Computed values

Formula  Space group  System  Functional  Remark  Result
AuAg4In7  #38  -  r2SCAN+rVV10  -  density of states within about 0.4 eV of the Fermi energy 0.356 states/eV per atom
Ti8CO4  #115  neutral Ti monovacancy (next to 4 O), 26-atom cell  DFT-HSE06  -  density of states within about 0.4 eV of the Fermi energy 0.458 states/eV per atom
Ti3RuPd4  #123  neutral interstitial O, 32-atom cell  DFT-HSE06  -  density of states within about 0.4 eV of the Fermi energy 0.348 states/eV per atom
Zr5ZnSn3  #193  -  WC  -  density of states within about 0.4 eV of the Fermi energy 0.737 states/eV per atom
Ba2GaTe4  P21/m  neutral H interstitial, 28-atom cell  DFT-HSE06  doubtful  density of states within about 0.4 eV of the Fermi energy 0.098 states/eV per atom
Mg6GaO8  #225  neutral O monovacancy (5-fold site), 30-atom cell  DFT-r2SCAN  -  density of states within about 0.4 eV of the Fermi energy 0.000 states/eV per atom
MnAlSi  P4/nmm  Pb substituting for Al, 1 in 8  DFT-PBEsol  -  density of states within about 0.4 eV of the Fermi energy 0.580 states/eV per atom; spin polarisation in the vicinity of the Fermi level -40.23 %; net spin magnetisation per cell 10.92 Bohr magnetons; highest spin magnetic moment among all atomic sites 1.705 Bohr magnetons
HfTiN2  #141  neutral Hf monovacancy, 32-atom cell  DFT-r2SCAN  -  density of states within about 0.4 eV of the Fermi energy 0.366 states/eV per atom
MgSc2InN  P4/mmm  -  TM  -  density of states within about 0.4 eV of the Fermi energy 0.244 states/eV per atom
Pd9In2Sb  #123  Cd atom occupying an In lattice site, 1 in 8  DFT-r2SCAN  -  density of states within about 0.4 eV of the Fermi energy 0.581 states/eV per atom
Si4C  #141  -  DFT-HSE06  -  density of states within about 0.4 eV of the Fermi energy 0.047 states/eV per atom
V2TiMoS8  Pmm2  P substituting for S (next to 2 Mo and 1 V), 12.5% P  r2SCAN+D3(BJ)+SOC  -  density of states within about 0.4 eV of the Fermi energy 0.322 states/eV per atom; net spin magnetisation per cell 1.86 Bohr magnetons; highest spin magnetic moment among all atomic sites 1.449 Bohr magnetons; largest magnitude of the atomic orbital moment μL 0.012 Bohr magnetons
A15 Nb3Sn  Pm-3n  Ti substituting for Nb, 1 in 24  N12  doubtful: the cells may differ in a second way, such as a distortion that only some of them made, so their differences needn't come from the stated change  density of states within about 0.4 eV of the Fermi energy 1.183 states/eV per atom
MgMoPt6  #123  Cd atom occupying a Mg lattice site, 1 in 4  DFT-PBEsol  -  density of states within about 0.4 eV of the Fermi energy 0.684 states/eV per atom
Y8CP3S4  #166  Bi atom occupying an Y lattice site (next to 1 C, 2 P and 3 S), 1 in 16  BEEF-vdW  -  density of states within about 0.4 eV of the Fermi energy 0.288 states/eV per atom
Sr2Zn5Ge3  #35  Li atom occupying a Zn lattice site (next to 1 Ge and 4 Zn), 1 in 15  TM  -  density of states within about 0.4 eV of the Fermi energy 0.267 states/eV per atom
HfNb4MoN6  R3  C substituting for N (site 1 of 2), 16.7% C  DFT-r2SCAN  -  density of states within about 0.4 eV of the Fermi energy 0.277 states/eV per atom
TaReS4  #2  Cl atom occupying a S lattice site (site 3 of 4), 1 in 24  MGGAC  -  density of states within about 0.4 eV of the Fermi energy 0.226 states/eV per atom
Pd7Sn4Pb4  #6  -  DFT (LDA)  -  density of states within about 0.4 eV of the Fermi energy 0.441 states/eV per atom
Sc6C2PSe3  #2  neutral Sc monovacancy (next to 2 C, 1 P and 3 Se), 36-atom cell  DFT-HSE06  -  density of states within about 0.4 eV of the Fermi energy 0.034 states/eV per atom
TaVSi2As2  #99  -  AM05  -  density of states within about 0.4 eV of the Fermi energy 0.294 states/eV per atom
Y5Bi4Se  #87  neutral Y monovacancy (next to 5 Bi and 1 Se), 30-atom cell  DFT-HSE06  -  density of states within about 0.4 eV of the Fermi energy 0.120 states/eV per atom
Hf2RhAl3  #166  neutral Rh on the Hf site, 24-atom cell  DFT-r2SCAN  -  density of states within about 0.4 eV of the Fermi energy 0.596 states/eV per atom
Y3NpSb4  #221  -  DFT-r2SCAN  -  density of states within about 0.4 eV of the Fermi energy 0.544 states/eV per atom; spin polarisation in the vicinity of the Fermi level 77.60 %; highest spin magnetic moment among all atomic sites 3.659 Bohr magnetons; formation energy referenced to the Fm-3m phases of NpSb and YSb 4.055 meV atom⁻¹
MnPd6Al  #123  neutral interstitial C, 32-atom cell  DFT-r2SCAN  -  density of states within about 0.4 eV of the Fermi energy 0.652 states/eV per atom; spin polarisation in the vicinity of the Fermi level 0.71 %; net spin magnetisation per cell 17.41 Bohr magnetons; highest spin magnetic moment among all atomic sites 4.220 Bohr magnetons
YRhNiB2C  #119  neutral Rh on the Ni site, 30-atom cell  vdW-DF2  -  density of states within about 0.4 eV of the Fermi energy 0.236 states/eV per atom
TaAgPt3  #8  -  DFT-r2SCAN  -  density of states within about 0.4 eV of the Fermi energy 0.509 states/eV per atom; polycrystalline shear modulus in the Voigt-Reuss-Hill approximation 85.25 GPa; Young's modulus (Voigt–Reuss–Hill average) 227.5 GPa; formation energy referenced to the I4/m phases of TaAg4 and TaPt4 -108.4 meV atom⁻¹; Hill-averaged Poisson ratio 0.334; polycrystalline longitudinal sound velocity 4.328 km s⁻¹
ZrZnInAl  Pmmm  -  BEEF-vdW  -  density of states within about 0.4 eV of the Fermi energy 0.285 states/eV per atom
ScIn3Zn2N2  #38  -  DFT-PBEsol  -  density of states within about 0.4 eV of the Fermi energy 0.301 states/eV per atom
Ni3In  #221  Mn atom occupying an In lattice site, 1 in 8  DFT-HSE06  -  density of states within about 0.4 eV of the Fermi energy 0.326 states/eV per atom; net spin magnetisation per cell 16.16 Bohr magnetons; highest spin magnetic moment among all atomic sites 3.946 Bohr magnetons
Nb4W2SiGe3  Amm2  -  DFT-r2SCAN  -  density of states within about 0.4 eV of the Fermi energy 0.562 states/eV per atom; polycrystalline shear modulus in the Voigt-Reuss-Hill approximation 112.2 GPa; Young's modulus (Voigt–Reuss–Hill average) 285.7 GPa; formation energy referenced to the P4/mbm phases of Nb2WSi2 and Nb2WGe2 -0.144 meV atom⁻¹; Hill-averaged Poisson ratio 0.273; polycrystalline longitudinal sound velocity 5.919 km s⁻¹
Cu3Au-type MnNi3  -  Pt atom occupying a Ni lattice site, 1 in 24  DFT-HSE06  -  density of states within about 0.4 eV of the Fermi energy 0.373 states/eV per atom; spin polarisation in the vicinity of the Fermi level -39.53 %; net spin magnetisation per cell 46.87 Bohr magnetons; highest spin magnetic moment among all atomic sites 3.973 Bohr magnetons